First-principles data

Compound	Space group	System	Theory	Remark	Computed minimum vertical band gap [eV]	experiment
magnesium orthovanadate (0001)	R3̄m	9.1 Å film	HSE06	-	3.028	bulk Mg3V2O8 (Cmce): optical gap = 3.85 eV (fundamental absorption boundary, optical absorption)
LAH (001)	I4₁/a	5.2 Å film	HSEsol	-	5.384	-
Cd₃STe₂ (112̄0)	P3m1	6.6 Å film	HSE06	-	2.312	-
wolframite indium orthotantalate (001)	-	5.2 Å film	HSEsol	-	4.405	-
rubidium lithium indium chloride (RbLi₂InCl₆)	R3̄	(112̄0) face, 9.6 Å film	HSE06	-	4.741	-
Y2SnC	P63/mmc	(11-20) surface, 3.6 Å film	HSE06	doubtful	0.658	-
HfO2	P42/nmc	(101) surface, 14.6 Å film	HSE06	-	6.047	bulk HfO2 (phase not stated): smallest direct gap = 5.9 eV
Cs₂MoO₂S₂ (001)	C2/c	8.7 Å film	PBEsol	-	2.552	-
germanium(IV) sulfide (010)	Fdd2	9.4 Å film	HSE06	-	2.709	-
Cs3Rb2I5	C2/m	(100) surface, 15.3 Å film	HISS	-	4.167	-
magnesium cadmium telluride (MgCd₂Te₃)	Cc	(010) face, 6.9 Å film	r²SCAN	-	2.254	-
GaCl	C2/m	-	LDA	-	0.493	-
Ba₂TeH₂	I4/mmm	-	GLLB-SC	-	3.548	-
gallium selenide (Ga₂Se₅)	C2/m	two-dimensional (2D) nanosheet, 2 layers	HSE12s	-	2.466	-
ZnSbI	Cmcm	two-dimensional (2D) nanosheet, 1 layer	HSE06+D3	-	1.425	-
CdGa₂GeO₆ (001)	C2/c	7.9 Å film	PBEsol	-	1.226	-
rubidium nickel hydride (Rb₂NiH₄)	-	slab model of the (100) surface, about 9 Å thick (on the ordered crystal's own axes), with Cl for the outermost H	HSE12	-	3.205	-
Rb₂TeSe₂ (110)	Cmc2₁	19.0 Å film	MS0	-	1.416	-
Hf2ZrSe4Te2	Cm	sheet, 2 layers	TASK	-	0.757	-
BSe	R3m	sheet, 2 layers	HISS	-	4.485	-
LiO₂Cl	P4₂/ncm	two-dimensional (2D) nanosheet, 2 layers	r²SCAN	-	3.202	-
magnesium diiodide	P3m1	two-dimensional (2D) nanosheet, 1 layer	GW (G0W0 from r²SCAN)	-	6.925	-
Ga₂SeS	P2/m	-	GW (G0W0 from PBEsol)	-	2.174	-
titanium rhodium arsenide (TiRhAs)	F4̄3m	(110) face, 8.2 Å film	LDA	doubtful: the gap is so narrow that the bands may be crossed or inverted	0.121	-
In₄AlP₂As₃ (010)	Cm	6.3 Å film	HSE06	-	1.348	-
zirconium tin sulfide (ZrSn₂S₆)	P3̄1m	-	evGW0@PBEsol	-	1.940	-
magnesium mercury selenide (Mg₂HgSe₃)	Cc	(010) face, 6.4 Å film	LDA	-	1.864	-
sodium calcium bismuth hydride (NaCa₃Bi₂H)	Immm	(100) face, 4.6 Å film	HSE06	-	1.407	-
Li₄SSe (101)	P4/mmm	10.0 Å film	HSE06	-	4.132	-
Ag₂GeS₂Te (100)	Imm2	6.2 Å film	PBEsol	-	0.623	-
HfGeSi2O8	Cmm2	-	HSE06	-	4.703	-
indium aluminum selenide (InAlSe₂)	C2/c	(001) face, 7.4 Å film	HSE06	-	2.036	-